First-principles data

| compound | symmetry | system | theory | remark | result |
|---|---|---|---|---|---|
| Mg2SnHg2S5 | R3m | - | DFT-PBEsol | - | volume 20 Å³ per atom |
| Cr5B3 | I4/mcm | +2.25% shear strain between [001] and [100] | r²SCAN+rVV10 | - | density of states within about 0.4 eV of the Fermi level 0.747 states/eV per atom |
| BaHSeI | P63mc | - | MS-B86bl | - | mean electron effective mass 0.81 electron masses |
| ZrTe3 | P4/nmm | - | DFT-r2SCAN | - | formation energy -0.4 eV per atom |
| ZrNi4S4 | I-42m | - | DFT-r2SCAN | - | density 5.045 g/cm³; mean distance to the nearest neighbour 2.219 Å; lattice constant a 5.358 Å; lattice constant c 10.42 Å; mean distance from the Zr site to its 4 nearest neighbours 2.412 Å |
| SnB2O3F2 | P31m | - | DFT-PBEsol | - | mean electron effective mass 1.10 electron masses |
| Cs2BaIrO4 | I-4m2 | - | DFT-r2SCAN | not the ground state; doubtful | hole mass (harmonic mean over directions) 5.880 m_e |
| La2NiSb | Pnma | ε = +2% along [001], all other strain components zero | PET-OMat-S (machine-learned potential) | - | energy relative to the unstrained cell 2.091 meV/atom; uniaxial stress, positive in tension 1.180 GPa |
| Mg2SnS2Te | I4/mmm | - | rMS-RPBEl | - | formation energy -0.8 eV per atom |
| HfVPb3S10 | P3m1 | - | HLE17 | - | net magnetic moment 0.1 μB per atom |
| MnNiF6 | R-3 | - | sX-LDA | - | hole mass (harmonic mean over directions) 5.484 m_e; largest spin moment on one atom 3.301 μB |
| PdCo4Ag | F-43m | - | DFT-r2SCAN | - | volume 13 Å³ per atom |